amorphous HfO2 with 6.7 OH per nm², reaction [C6H6N]* + HfCp(OMe)3 → OMe* + [C6H6N]Hf(C5H5)(OMe)2 (HfCp(OMe)3 = (cyclopentadienyl)trimethoxohafnium) at a full inhibitor layer of aniline (bound by aniline + OH* → C6H6N* + H2O; 4.2 per nm²), less one molecule per cell,, 1.19 nm² cell by optB88-vdW//r²SCAN+rVV10 (remark: not checked against measurements; one patch of a glass that a learned potential made) → overall energy change of reaction from isolated reactants to isolated products 0.29 eV